r²SCAN gives an O atom (of a hydroxyl; neighbours In at 2.22 Å (which has 6 O), In at 2.25 Å (6 O), Zn at 2.32 Å (5 O); H at 0.976 Å; 0.98 Å from the defect) at interstitial H (charge +1; as a hydroxyl; nearest metals Zn at 2.3 Å, In at 2.7 Å, In at 2.7 Å, In at 2.8 Å and Zn at 3.0 Å) in amorphous InGaZnO₄ quenched at 3 K/ps (remark: not checked against measurements; a learned potential made the glass; without the cell's charged background, about 0.2 eV higher per unit of positive charge; with the core hole its sign may differ) an initial-state O 1s binding-energy shift (relative to its element's mean in the defect-free film) of 0.53 eV and an initial-state O 1s binding-energy shift (relative to the same atom without the defect) of 1.04 eV.